* Hf5Al2C3 (space group R-3m): LAK (remark: doubtful: it includes the strain energy of another functional's geometry) heat of formation -0.8 eV/atom
* C7H4BrNO (space group P21), at 1 GPa: GW (G0W0@PBEsol) calculated VBM–CBM gap 4.7 eV